Simulation summary

## TiTcSi (Pnma), (101)-oriented surface
r²SCAN results
surface energy: 2.3 J/m²

## LaCeN3 (Cmcm), (010)-oriented surface
r²SCAN results
surface energy: 0.9 J/m²